First-principles data

r2SCAN meta-GGA gives an In atom (with a share of the trapped electrons; neighbours O at 2.17, 2.18, 2.18 and 2.24 Å; nearest metal Ga at 2.62 Å; 3.84 Å from the defect) at interstitial H (charge -1; as a hydroxyl; nearest metals Ga at 2.6 Å, Ga at 2.7 Å, Zn at 2.8 Å, In at 2.9 Å and In at 3.0 Å) in underdense amorphous InGaZnO4 of density 5.53 g/cm³ (remark: such values missed their lab check, which had only other elements; a learned potential made the glass; metals trap two of the electrons, and in HSE06 such forms are almost never as stable as charge +1; includes a lasting rearrangement of the glass; the sign means little, as η is near 1) a ¹¹⁵In NQCC (C_Q) of 242 MHz and a quadrupole asymmetry parameter η of 0.97.